DFT results

According to transition-state theory on r²SCAN+rVV10, the reaction O-GeH3* + NH3 → O-GeH2(NH2)* + H2 (co-reactant's ligand exchange; following O-H* + Ge2H6 → O-GeH3* + GeH4; the grafted Ge is bonded to one O of the surface; GeH3 = germyl) on α-cristobalite SiO2(101) with a single-silanol density of 4.9 nm⁻² (computational cell spanning 1.63 nm^2) (remark: this method missed its lab check on barriers) has a log10(k/s⁻¹) from the adsorbed state at 300 °C of -3.7 and a log10(k/s⁻¹) from the adsorbed state at 400 °C of -1.7.